Q: What does r2SCAN+rVV10 give for the etch step (*O)Si(CH3)3 + HF(g) + NH3(g) → *OH + NH3(g) + SiF(CH3)3(g) (HF breaking the last Si-O back bond, with NH3 as the proton's relay) on (101) surface of α-cristobalite SiO$_{2}$ with a single-silanol density of 4.9 nm⁻² (cell area 1.63 nm²) (remark: other bonds change too; the saddle covers only a later part of the step; so low a frequency is only rough)?
A: The lower bound for the imaginary wavenumber at the transition state is 104 1/cm.

Task: estimate the r2SCAN+rVV10 result for the etch step (*O)(*Si)(*SiH)SiH + HCl(g) → (*Si)(*SiH)SiHCl + *OH (HCl breaking the Si-O back bond; O inserted in one of its back bonds) on (2×1) Si(100) with one hydrogen atom chemisorbed on each atom of the surface dimers (cell area 1.18 nm²) (remark: so low a frequency is only rough).
Answer: lower bound for the imaginary wavenumber at the transition state 82 1/cm